Ruddlesden–Popper bilayer strontium ruthenate in Ccce, Fe_Ru, 1 in 8; HSE12s; net magnetic moment of the simulation cell (spin only): 20 μB; maximum atom-resolved spin moment: 4.219 μB
β-mercuric sulfide, Mn_Hg, 1 in 16; vdW-DF-cx; net magnetic moment of the simulation cell (spin only): 4.926 μB; maximum atom-resolved spin moment: 4.432 μB
karrooite (magnesium dititanate), Cu_Ti, 12.5% Cu; r2SCAN; net magnetic moment of the simulation cell (spin only): 1 μB; maximum atom-resolved spin moment: 0.523 μB
Li₂CaMgCl₆ in R3, Sc_Ca, 1 in 4; r2SCAN; net magnetic moment of the simulation cell (spin only): 1 μB; maximum atom-resolved spin moment: 0.729 μB
W₃MoS₇Te in P3m1, Cl_S (site 2 of 7), 1 in 28; LDA (remark: doubtful); net magnetic moment of the simulation cell (spin only): 0.008 μB; maximum atom-resolved spin moment: 0.002 μB
Zn₄SeTe₃ in P3m1, Znᵢ×, 32-atom cell; rSCAN (remark: doubtful); net magnetic moment of the simulation cell (spin only): 0.111 μB; maximum atom-resolved spin moment: 0.031 μB
Ti₂Pt₉Pd in P4/mmm, Co_Pt (site 3 of 4), 1 in 18; PBEsol (remark: doubtful); net magnetic moment of the simulation cell (spin only): 1.612 μB
ZnN₂H₄Te in P2₁, v_H× (site 4 of 4), 32-atom cell; r2SCAN; net magnetic moment of the simulation cell (spin only): 1 μB
VB₂F₈ in C2/m, Bᵢ×, 33-atom cell; HLE16; net magnetic moment of the simulation cell (spin only): 10 μB; maximum atom-resolved spin moment: 3.109 μB
InPO4 in I41/amd, Sn substituting for In, 1 in 6; PBEsol (remark: doubtful); net magnetic moment of the simulation cell (spin only): 0.108 μB; maximum atom-resolved spin moment: 0.035 μB
NaTl₃Cu₄Te₂O₁₂ in C2/m, Ag_Cu, 1 in 8; PBEsol (remark: not the ground state; doubtful: the cells may be in different spin or electronic states, so their differences needn't come from the stated change); net magnetic moment of the simulation cell (spin only): 6 μB
Li₅NBr₂ in Immm, Brᵢ×, 40-atom cell; r2SCAN; net magnetic moment of the simulation cell (spin only): 1 μB; maximum atom-resolved spin moment: 0.681 μB
K₂NaAg₃C₆N₆ in P-31m, v_N×, 36-atom cell; r2SCAN+rVV10; net magnetic moment of the simulation cell (spin only): 3 μB
La₂NiPtO₆ in C2/m, Cr_Ni, 1 in 4; r2SCAN (remark: not the ground state; doubtful: the moment doesn't fit the electron count, so bands are partly filled on this k-mesh); net magnetic moment of the simulation cell (spin only): 9.027 μB; maximum atom-resolved spin moment: 2.645 μB
trirutile Ta₂VO₆, Sc_V, 1 in 4; HSE06 (remark: not the ground state; doubtful); net magnetic moment of the simulation cell (spin only): 10 μB
β-tellurium trioxide, Ge_Te, 1 in 8; SCAN; net magnetic moment of the simulation cell (spin only): 2 μB; maximum atom-resolved spin moment: 0.255 μB
MgH₄O₂I₂ in C2/m, S_I, 1 in 6; r2SCAN; net magnetic moment of the simulation cell (spin only): 1 μB; maximum atom-resolved spin moment: 0.706 μB
Sc₂In₃Ga₃N₈ in Cm, v_Ga× (site 1 of 3), 32-atom cell; r2SCAN (remark: doubtful: the cell, or its vacuum, may be too small for this result); net magnetic moment of the simulation cell (spin only): 1 μB; maximum atom-resolved spin moment: 0.275 μB
Li4SSe in P4/mmm, P substituting for S, 1 in 4; MS-PBEl; net magnetic moment of the simulation cell (spin only): 1 μB; maximum atom-resolved spin moment: 0.312 μB
Ga₃Al₅N₇P in P3m1, Cd_Al (site 1 of 5), 1 in 15; r2SCAN (remark: doubtful); net magnetic moment of the simulation cell (spin only): 0.120 μB; maximum atom-resolved spin moment: 0.026 μB
MgZn₇O₈ in I-42m, v_Zn× (site 2 of 3), 32-atom cell; PBEsol (remark: doubtful: the moment doesn't fit the electron count, so bands are partly filled on this k-mesh); net magnetic moment of the simulation cell (spin only): 1.75 μB; maximum atom-resolved spin moment: 0.295 μB
In₃Ga₃P₂As₄ in P3m1, v_In× (next to 1 As and 3 P), 48-atom cell; r2SCAN (remark: doubtful: the moment doesn't fit the electron count, so bands are partly filled on this k-mesh); net magnetic moment of the simulation cell (spin only): 1.217 μB; maximum atom-resolved spin moment: 0.386 μB
CuZn3InS5 in P1, Si substituting for In (site 1 of 2), 1 in 4; r2SCAN; net magnetic moment of the simulation cell (spin only): 1 μB; maximum atom-resolved spin moment: 0.247 μB
MgGeNb2O8 in Cm, Sn substituting for Nb (site 2 of 2), 1 in 8; TM; net magnetic moment of the simulation cell (spin only): 1.009 μB; maximum atom-resolved spin moment: 0.666 μB
InGa3P3As in R3m, Si substituting for As, 1 in 4; r2SCAN (remark: doubtful: the moment doesn't fit the electron count, so bands are partly filled on this k-mesh); net magnetic moment of the simulation cell (spin only): 0.556 μB; maximum atom-resolved spin moment: 0.117 μB
Zn3Mo2O9 in P21/m, As substituting for O (site 7 of 7), 1 in 18; N12; net magnetic moment of the simulation cell (spin only): 1 μB; maximum atom-resolved spin moment: 0.300 μB
CsScTl2Cl6 in R3, neutral Cl vacancy (site 2 of 2), 30-atom cell; HISS; net magnetic moment of the simulation cell (spin only): 1 μB
Mo₂RuAl₅ in P4/mmm, Fe_Ru, 1 in 4; optB88-vdW (remark: doubtful); net magnetic moment of the simulation cell (spin only): 1.315 μB
Li₂MgCoF₆ in R3, Na_Li (6-fold site), 1 in 8; PBEsol; net magnetic moment of the simulation cell (spin only): 12 μB; maximum atom-resolved spin moment: 2.622 μB
Cs₃ReO₄ in Imm2, As_O (5-fold site), 25% As; r2SCAN; net magnetic moment of the simulation cell (spin only): 1 μB; maximum atom-resolved spin moment: 0.678 μB
ScZnCrO₄ in Imma, Cr_Sc×, 28-atom cell; PBEsol; net magnetic moment of the simulation cell (spin only): 3 μB; maximum atom-resolved spin moment: 2.478 μB
MnBi₂Se₄ in I4₁/amd, Se_Bi×, 28-atom cell; PBEsol (remark: doubtful); net magnetic moment of the simulation cell (spin only): 0.129 μB; maximum atom-resolved spin moment: 4.076 μB